Computed values

formula	system	functional	remark	binding energy (positive if bound) relative to 2 separate atoms of interstitial H 3.2 Å into the amorphous SiO2 (Fermi level at mid-gap of monoclinic HfO2) [eV]	binding energy (positive if bound) relative to 2 separate atoms of interstitial H 3.2 Å into the amorphous SiO2 (Fermi level at the CBM of monoclinic HfO2) [eV]
an O vacancy with added 2 H near the interface of monoclinic HfO2(001) on amorphous SiO2	6.2 Å into the amorphous SiO2 from interface 1	DFT-r2SCAN	one site in one model; not checked against measurements	-0.71	1.05